## barium pyrovanadate (P-1, triclinic)
DFT (r2SCAN) results
mean on-site interatomic force constant (IFC) for Ba: 91 N/m
mean on-site interatomic force constant (IFC) for V: 812 N/m
mean on-site interatomic force constant (IFC) for O: 236 N/m